First-principles data

| Compound | Space group | Theory | Onset of direct absorption at 1 per μm [eV] | Calculated onset above band gap [eV] | Onset of direct absorption at 10 per μm [eV] | Direct absorption at 589 nm [per μm] | Efficiency of an ideal solar cell 0.5 μm thick by direct absorption [%] |
|---|---|---|---|---|---|---|---|
| GdCl2F | C2/c | r²SCAN shifted to the HSE06 gap | 6.32 | 0.04 | 6.67 | 0.00 | 0.0 |
| CaBiO2Br | P2_1/m | r²SCAN shifted to the HSE06 gap with spin–orbit coupling | 4.44 | 0.26 | 4.59 | 0.00 | 0.0 |